r²SCAN predicts that a Ga atom (bonded to 4 O; 2.91 Å from the defect) at an O vacancy (charge 0; the missing O was bonded to 2 In and 1 Ga; nearest metals In at 1.7 Å, In at 1.8 Å, Ga at 2.2 Å, Ga at 2.9 Å and In at 3.4 Å) in underdense amorphous InGaZnO4 of density 5.24 g/cm³ (remark: not checked against measurements; a learned potential made the glass; with the core hole its sign may differ) has an initial-state Ga 1s binding-energy shift (relative to its element's mean in the defect-free film) of 0.13 eV and an initial-state Ga 1s binding-energy shift (relative to the same atom without the defect) of -0.40 eV.